Simulation summary

Within r2SCAN, Al5AsSb4 in #160 (under 1 GPa pressure) is found to have a volume of 27.7 Å³ per atom. Within HSE06, Rb2HgBr3Cl in #8 is found to have a volume of 36.5 Å³ per atom.